Calculations on Nb7 Ta4 in P$\bar{1}$ with GGA-PBEsol yield a formation enthalpy of 0.00 eV/atom.